Calculated properties

| Crystal | Symmetry | Functional | Result |
|---|---|---|---|
| Zr4AsN2S | P-6m2, no. 187 | DFT (r2SCAN) | EFG Vzz (As) -1.86 ×10²¹ V/m²; asymmetry parameter η of the As EFG tensor 0.00; As quadrupolar coupling magnitude 14.0 MHz; highest As NQR frequency 6.98 MHz; EFG Vzz (N) -0.06 ×10²¹ V/m²; asymmetry parameter η of the N EFG tensor 0.00 |
| BaIr2GaB | I4mm, no. 107 | DFT (r2SCAN) | EFG Vzz (Ba) -17.1 ×10²¹ V/m²; asymmetry parameter η of the Ba EFG tensor 0.00; Ba quadrupolar coupling magnitude 97.5 MHz; highest Ba NQR frequency 48.8 MHz; EFG Vzz (Ga) -3.99 ×10²¹ V/m²; asymmetry parameter η of the Ga EFG tensor 0.00 |
| Fe2MnGa | P4/mmm, no. 123 | DFT (r2SCAN) | EFG Vzz (Ga) 0.15 ×10²¹ V/m²; asymmetry parameter η of the Ga EFG tensor 0.00; Ga quadrupolar coupling magnitude 0.618 MHz; highest Ga NQR frequency 0.309 MHz |
| K3La2ScTe6 | C2/m, no. 12 | r²SCAN+rVV10 | EFG Vzz (La) 2.33 ×10²¹ V/m²; asymmetry parameter η of the La EFG tensor 0.01; La quadrupolar coupling magnitude 11.6 MHz; highest La NQR frequency 2.49 MHz; EFG Vzz (Sc) -0.28 ×10²¹ V/m²; asymmetry parameter η of the Sc EFG tensor 0.07 |
| Na2ScMoO4 | P2/m, no. 10 | r²SCAN+U | EFG Vzz (Sc) 1.90 ×10²¹ V/m²; asymmetry parameter η of the Sc EFG tensor 0.38; Sc quadrupolar coupling magnitude 10.1 MHz; highest Sc NQR frequency 2.13 MHz; EFG Vzz (Mo) -1.45 ×10²¹ V/m²; asymmetry parameter η of the Mo EFG tensor 0.87 |
| VSb2 | Fddd, no. 70 | DFT (r2SCAN) | EFG Vzz (V) 1.34 ×10²¹ V/m²; asymmetry parameter η of the V EFG tensor 0.93; V quadrupolar coupling magnitude 1.68 MHz; highest V NQR frequency 0.328 MHz |
| Sc3Ru2Ga4 | C2/m | DFT (r2SCAN) | EFG Vzz (Ru) 9.72 ×10²¹ V/m²; asymmetry parameter η of the Ru EFG tensor 0.46; Ru quadrupolar coupling magnitude 108 MHz; highest Ru NQR frequency 31.2 MHz |
| NaBi3O4Cl2 | Amm2 | DFT (r2SCAN) | EFG Vzz (Na) 0.79 ×10²¹ V/m²; asymmetry parameter η of the Na EFG tensor 0.09; Na quadrupolar coupling magnitude 1.98 MHz; highest Na NQR frequency 0.993 MHz; EFG Vzz (O) -6.98 ×10²¹ V/m²; asymmetry parameter η of the O EFG tensor 0.21 |